With r²SCAN+rVV10, we obtain for TaNb2Te6 in C2/m a shear modulus of 26 GPa and a Young's modulus of 64 GPa.
Calculations on Ag2HgGeSeS3 in Pmn21 with r²SCAN+rVV10 yield a shear modulus of 13 GPa and a Young's modulus of 36 GPa.
Calculations on tetragonal Mn2ZnGa in P4/mmm, tetragonal with r²SCAN yield a shear modulus of 57 GPa and a Young's modulus of 142 GPa.
With r²SCAN+rVV10, we obtain for rhombohedral Cu17Sn2 in R-3m, rhombohedral a shear modulus of 31 GPa and a Young's modulus of 87 GPa.
Calculations on rhombohedral Co3Ge2 in R-3m, rhombohedral with r²SCAN yield a shear modulus of 84 GPa and a Young's modulus of 213 GPa.
With r²SCAN+U, we obtain for monoclinic In7V8SbO28 in C2, monoclinic a shear modulus of 41 GPa and a Young's modulus of 110 GPa.
With r²SCAN, we obtain for hexagonal V2AuC in P63/mmc, hexagonal a shear modulus of 96 GPa and a Young's modulus of 249 GPa.
With r²SCAN+rVV10, we obtain for orthorhombic Cu2HgSnTe2Se2 in Fmm2, orthorhombic a shear modulus of 20 GPa and a Young's modulus of 53 GPa.
With r²SCAN, we obtain for rhombohedral Ti2In2N in R-3m, rhombohedral a shear modulus of 58 GPa and a Young's modulus of 148 GPa.
Calculations on monoclinic RbAlI3 in P21/c, monoclinic with r²SCAN+rVV10 yield a shear modulus of 4 GPa and a Young's modulus of 11 GPa.
Calculations on bismite (Bi2O3) with r²SCAN yield a shear modulus of 30 GPa and a Young's modulus of 77 GPa. Experiment gives Bi2O3 (β (tetragonal)) a Young's modulus of 90 GPa (490 nm film on fused quartz, (021) oriented, nanoindentation).
With r²SCAN, we obtain for beta1-Cu3Al a shear modulus of 43 GPa and a Young's modulus of 118 GPa. Experiment gives Cu3Al (bcc, Im-3m) a Young's modulus of 81.4 GPa (polycrystal, 873 K).
Calculations on hexagonal Ti6Sn2As in P-62m, hexagonal with r²SCAN yield a shear modulus of 57 GPa and a Young's modulus of 148 GPa.
Calculations on monoclinic Pb23Sn8VTe32 in Cm, monoclinic with r²SCAN+rVV10 yield a shear modulus of 24 GPa and a Young's modulus of 60 GPa.
Calculations on rhombohedral Mg3MoO6 in R3, rhombohedral with r²SCAN+U yield a shear modulus of 80 GPa and a Young's modulus of 204 GPa.
Calculations on WC-type VN in P-6m2, hexagonal with GGA-PBEsol yield a shear modulus of 281 GPa and a Young's modulus of 670 GPa. Experiment gives VN (Fm-3m) a shear modulus of 159 GPa (isotropic average). Experiment gives VN (NaCl type, Fm-3m) a Young's modulus of 357 GPa.